First-principles data

Formula & Space group & Case & Functional & Remark & Formation enthalpy [eV atom⁻¹] \\
\hline
TiZrCN & P4mm & - & WC & doubtful: it includes the strain energy of another functional's geometry & -1.41 \\
tetragonal RbSrCl3 & P4/mbm & - & PBE+D3(BJ)+SOC & doubtful: it includes the strain energy of another functional's geometry & -2.57 \\
As$_{2}$Se$_{3}$ & C2/m & 2D form, layer number N = 1 & revTPSS & doubtful: it includes the strain energy of another functional's geometry & -0.12 \\
Cs$_{2}$SnBr$_{3}$I$_{3}$ & Fmm2 & - & PET-OMAD-S (machine-learned potential) & - & -1.23 \\